Calculations on Au substituting for Cu (site 3 of 4) in Pt3Cu4Al (R3m) (25% Au) with TASK yield a DOS within ~0.4 eV of EF of 0.534 states/eV per atom.
Calculations on a Lu_Ti center in MoSi2-type PdTi2 (#139) (1/18 substitution) with r²SCAN+SOC yield a DOS within ~0.4 eV of EF of 0.716 states/eV per atom.
Calculations on Ga4Co2Zr3 (#174) with DFT-HSE06 yield a DOS within ~0.4 eV of EF of 0.358 states/eV per atom.
Calculations on a v_C^{0} center (site 4 of 4) in Ge7SiC4 (#156) (periodic cell with 36 atoms) with DFT-HSE06 yield a DOS within ~0.4 eV of EF of 0.163 states/eV per atom.
Calculations on a neutral Y-on-Pt antisite (5-fold site) in Y2TiPt3Al4 (P-4m2) (30-atom cell) with optB88-vdW yield a DOS within ~0.4 eV of EF of 0.626 states/eV per atom.
With DFT-HSE06, we obtain for Mo2W2Cr9 (R3m) a DOS within ~0.4 eV of EF of 0.676 states/eV per atom and a mixing enthalpy with respect to R-3m W4Cr9 and R-3m Mo4Cr9 of -0.582 meV atom⁻¹.
With r²SCAN+D3(BJ)+SOC, we obtain for a Li_Ti center in Ti2CaO4 (#63) (1/12 substitution) a DOS within ~0.4 eV of EF of 0.332 states/eV per atom.
Calculations on InCaB2O6 (#148) with MS0 yield a DOS within ~0.4 eV of EF of 0.420 states/eV per atom.
With DFT-PBEsol, we obtain for a v_Nb^{0} center in NbTa2C3 (#164) (periodic cell with 48 atoms) a DOS within ~0.4 eV of EF of 0.309 states/eV per atom.
Calculations on a Pt_Ge center in L12 Fe3Ge (1/8 substitution) with DFT (LDA) yield a DOS within ~0.4 eV of EF of 1.066 states/eV per atom, a spin polarization ratio near the Fermi energy of -33.92 %, a total spin moment per cell of 50.97 μ_B and a largest local magnetic moment (spin contribution) of 2.126 μ_B.
Calculations on an Y_Ti center (site 2 of 2) in D024 Pt3Ti (#194) (1/12 substitution) with DFT-r2SCAN yield a DOS within ~0.4 eV of EF of 0.448 states/eV per atom.
Calculations on a v_C^{0} center (site 4 of 4) in Ti5HfC3 (#12) (periodic cell with 36 atoms) with DFT-PBEsol yield a DOS within ~0.4 eV of EF of 0.745 states/eV per atom.
Calculations on a neutral P vacancy in La2Ni2SbP (P-6m2) (24-atom cell) with OFR2 yield a DOS within ~0.4 eV of EF of 0.631 states/eV per atom.
Calculations on PdV2 (#227) with HSEsol (remark: doubtful: the average over energy may be far from the value at the Fermi level itself, and can even change the other way) yield a DOS within ~0.4 eV of EF of 0.668 states/eV per atom.
With DFT-HSE06, we obtain for a neutral Ni vacancy in Ni4AuGa3 (P4/mmm) (32-atom cell) a DOS within ~0.4 eV of EF of 0.348 states/eV per atom.
With HSE03, we obtain for In substituting for Al (site 1 of 3) in Cu4ZnAl3 (Pmma) (1 in 12) a DOS within ~0.4 eV of EF of 0.186 states/eV per atom.
Calculations on a Mn_V center (site 3 of 3) in V3Ti4C3N4 (#160) (x_Mn = 11.1%) with DFT-PBEsol yield a DOS within ~0.4 eV of EF of 0.483 states/eV per atom, a spin polarization ratio near the Fermi energy of 0.12 %, a total spin moment per cell of 2.448 μ_B and a largest local magnetic moment (spin contribution) of 2.240 μ_B.
Calculations on Sb substituting for Sn in Si2GeSn (Imm2) (1 in 8) with r²SCAN+SOC yield a DOS within ~0.4 eV of EF of 0.183 states/eV per atom.
With DFT-PBEsol, we obtain for a v_C^{0} center in RhTi2C (#166) (periodic cell with 28 atoms) a DOS within ~0.4 eV of EF of 0.745 states/eV per atom.
Calculations on an As_P center (8-fold site) in Sc3P2 (#62) (x_As = 12.5%) with DFT-r2SCAN yield a DOS within ~0.4 eV of EF of 0.683 states/eV per atom.
With DFT-HSE06, we obtain for MoNb2Si2 (#127) a DOS within ~0.4 eV of EF of 0.467 states/eV per atom.
With v2-sregTM, we obtain for a Va_N^{0} center (site 1 of 4) in W3V3N4 (#99) (periodic cell with 40 atoms) a DOS within ~0.4 eV of EF of 0.508 states/eV per atom.
With MS-PBEl, we obtain for a v_Au^{0} center (5-fold site) in Al4AgAu3La2 (#115) (periodic cell with 30 atoms) a DOS within ~0.4 eV of EF of 0.565 states/eV per atom.
Calculations on a Nb_V center in Co3V (#221) (1/8 substitution) with r²SCAN+SOC yield a DOS within ~0.4 eV of EF of 0.805 states/eV per atom.